Compound & Case & Functional & Remark & Result \\
\hline
a free-standing (111) film of 5 cation layers cut from cubic P-43m ZrO2 & bare, held to its symmetry & r²SCAN+rVV10 & the same calculation in HSE06 missed its lab check; keeps its phase only while its symmetry is held; the k-mesh can miss a band edge & IE from the bulk valence band edge (higher-E$_{vac}$ face) 7.65 eV; bulk-based ionization potential (IP) of the surface with lower E$_{vac}$ 7.58 eV \\
free-standing (110) slab of tetragonal (P42/nmc) HfO$_2$ with 8 cation layers & indexed with a = 3.6 Å, b = 3.6 Å, c = 5.2 Å, coverage of 2 H$_2$O per 26 Å² on each surface & r²SCAN+rVV10 & the same calculation in HSE06 missed its lab check; it may have no barrier to the lower form; sensitive to the arrangement of H; only metastable; the k-mesh can miss a band edge & ionization energy (IE) from the bulk VBM to the mean vacuum level of the two faces 5.95 eV \\
a free-standing (111) film of 8 cation layers cut from polar orthorhombic (Pca21) Hf0.5Zr0.5O2 & polar axis c, Hf and Zr in alternate planes, with 4 H2O taken up on each face per 45 Å² cell & r²SCAN+rVV10 & not checked against measurements; some molecules are loosely bound and turn easily; sensitive to the arrangement of H; the k-mesh can miss a band edge & ionization potential (IP) on the positive-polarization side 3.29 eV; E$_{vac}$ − E$_{VBM}$ at the negative polar surface 7.63 eV; E$_{ea}$ (positively polarised face) 1.10 eV; EA of the negatively polarized surface 5.43 eV; calculated VBM–CBM gap (counting any surface states) 2.20 eV \\